Calculated properties

compound, symmetry, theory, intraband plasma frequency [eV]
monoclinic TaTe3, P21/m, "r2SCAN+rVV10, from the optical spectrum", 3.38
orthorhombic Ta2P, Pnnm, "r2SCAN, from the optical spectrum", 2.69
RaAc2Te3S3, P21/m, "r2SCAN+rVV10, from the optical spectrum", 4.98
rhombohedral Pb2SbTe, R-3m, "r2SCAN, from the optical spectrum", 5.87